With r²SCAN, we obtain for C₁₇H₁₈ClNO (#2) a r2SCAN gap without the coupling of 3.37 eV.
Calculations on half-Heusler HfIrSb (#216) with r²SCAN yield a r2SCAN gap without the coupling of 1.32 eV.
Calculations on NaTlS₂O₇ (#2) with r²SCAN yield a r2SCAN gap without the coupling of 5.46 eV.
With r²SCAN, we obtain for Pb₄O(PO₄)₂ (#14) a r2SCAN gap without the coupling of 3.71 eV.
Calculations on Na₂Se₂O₇ (#2) with r²SCAN yield a r2SCAN gap without the coupling of 3.85 eV.
Calculations on SrAl₄Te₇ (#31) with r²SCAN yield a r2SCAN gap without the coupling of 2.08 eV.
With r²SCAN, we obtain for Rb₂Ce₂MgSe₆ (#12) a r2SCAN gap without the coupling of 1.24 eV.
With r²SCAN, we obtain for Na₄Zr₅O₁₂ (#164) a r2SCAN gap without the coupling of 3.04 eV.
With r²SCAN, we obtain for Ag₅SbS₄ (#71) a r2SCAN gap without the coupling of 0.11 eV. In experiments on Ag5SbS4 (stephanite, Cmc21), the band gap is 1.6 eV.
With r²SCAN, we obtain for Na₂Cd₂PoO₆ (#12) a r2SCAN gap without the coupling of 1.20 eV.
With r²SCAN, we obtain for Sr₂YPaN₄ (#10) a r2SCAN gap without the coupling of 1.17 eV.
Calculations on In₂Se₂S (#12) with r²SCAN yield a r2SCAN gap without the coupling of 1.59 eV.
Calculations on LiSbTeO₆ (#163) with r²SCAN yield a r2SCAN gap without the coupling of 3.17 eV.
With r²SCAN, we obtain for Fr₃GeS₃ (#12) a r2SCAN gap without the coupling of 2.35 eV.
Calculations on Ba₂Mg₂CuP₃ (#194) with r²SCAN yield a r2SCAN gap without the coupling of 0.62 eV.
With r²SCAN, we obtain for Rb₂LiAsS₄ (#70) a r2SCAN gap without the coupling of 2.44 eV.
With r²SCAN, we obtain for K3SbTe4 (I-43m) a r2SCAN gap without the coupling of 0.57 eV.
With r²SCAN, we obtain for C11H11IN2O2 (P-1) a r2SCAN gap without the coupling of 2.01 eV.
Calculations on La₂GeO₄Se (#57) with r²SCAN yield a r2SCAN gap without the coupling of 2.78 eV.
With r²SCAN, we obtain for C10H14N2O4S (P-1) a r2SCAN gap without the coupling of 3.33 eV.
Calculations on K₂InAlSe₄ (#82) with r²SCAN yield a r2SCAN gap without the coupling of 2.47 eV.
Calculations on K₂NaScO₃ (#67) with r²SCAN yield a r2SCAN gap without the coupling of 3.40 eV.
Calculations on P₂N₇H₁₂Cl (#2) with r²SCAN yield a r2SCAN gap without the coupling of 5.38 eV.
Calculations on RbAgCeBr6 (P-31c) with r²SCAN yield a r2SCAN gap without the coupling of 0.71 eV.
With r²SCAN, we obtain for BaTcO4I (C2/m) a r2SCAN gap without the coupling of 0.62 eV.
With r²SCAN, we obtain for C₇H₇Br (#4) a r2SCAN gap without the coupling of 3.61 eV.
Calculations on Li6BeZrF12 (I41/amd) with r²SCAN yield a r2SCAN gap without the coupling of 7.14 eV.
Calculations on C22H14F2 (P-1) with r²SCAN yield a r2SCAN gap without the coupling of 3.12 eV.
Calculations on C₆H₅O₃PSn (#9) with r²SCAN yield a r2SCAN gap without the coupling of 3.85 eV.
Calculations on CaTiSeO₆ (#163) with r²SCAN yield a r2SCAN gap without the coupling of 2.65 eV.
Calculations on C₉H₁₈AgClN₆S₃ (#161) with r²SCAN yield a r2SCAN gap without the coupling of 3.52 eV.
With r²SCAN, we obtain for wurtzite-stannite Li₂CdGeS₄ a r2SCAN gap without the coupling of 2.83 eV. As measured, it has an optical gap of 3.1 eV (diffuse-reflectance spectroscopy).